First-principles data

Task: estimate the MACE-MPA-0 (machine-learned potential) result for MnFe₃N in P4/mmm.
Answer: lowest zone-centre optic mode frequency (negative when imaginary) 134.4 cm-1

Q: What does PET-OMAD-S (machine-learned potential) give for Si3C in R3m?
A: The lowest zone-centre optic mode frequency (negative when imaginary) is 170.0 cm-1.

Q: What does DFT-PBEsol give for BeGeP₂ in I-42d (uniaxially strained by +3% along [001])?
A: The lowest zone-centre optic mode frequency (negative when imaginary) is 133.1 cm-1.

Q: What does MACE-MPA-0 (machine-learned potential) give for LiNiAl₂ in Fm-3m (at p = 4 GPa)?
A: The lowest zone-centre optic mode frequency (negative when imaginary) is 223.6 cm-1.

Q: What does rev-vdW-DF2 give for Ag3Zn in Pm-3m?
A: The lowest zone-centre optic mode frequency (negative when imaginary) is 79.62 cm-1.

Task: estimate the PET-MAD-S 1.6 (machine-learned potential) result for Ge3As4 in P31c.
Answer: lowest zone-centre optic mode frequency (negative when imaginary) 45.02 cm-1

Task: estimate the DFT-r2SCAN result for CuAu-ordered In₀.₅Ga₀.₅Sb.
Answer: lowest zone-centre optic mode frequency (negative when imaginary) 41.87 cm-1

Q: What does PET-OMat-S (machine-learned potential) give for Bi2SbS3 in P-3m1?
A: The lowest zone-centre optic mode frequency (negative when imaginary) is 26.53 cm-1.